DFT results

Crystal & Symmetry & System & Theory & Change of the net moment by a vacancy [μB] \\
\hline
orthorhombic BiFeCl$_{4}$ & Pban & neutral vacancy on the Bi sublattice & r²SCAN & 0.49 \\
delafossite LaCuO$_{2}$ & - & neutral vacancy on the Cu sublattice & r²SCAN & 0.96 \\
tetragonal Ba$_{6}$Zn$_{2}$Ta$_{3}$WO$_{18}$ & I4/mmm & neutral vacancy on the O sublattice & r²SCAN & 2 \\
Al38VN39 & Cm & neutral N vacancy & r²SCAN & 1 \\
tetragonal SrAcMgAsO$_{6}$ & P4$_{2}$/mmc & neutral vacancy on the O sublattice & r²SCAN & 0.00 \\
monoclinic KAg$_{3}$GaTa$_{3}$O$_{12}$ & P2$_{1}$/m & neutral vacancy on the O sublattice & r²SCAN & -2.03 \\
monoclinic Bi$_{2}$In$_{4}$S$_{9}$ & P2$_{1}$/m & neutral vacancy on the S sublattice & HSE06+D3 & 0.00 \\
tetragonal CoNiPt$_{2}$ & P4/mmm & neutral vacancy on the Co sublattice & r²SCAN & -1.76 \\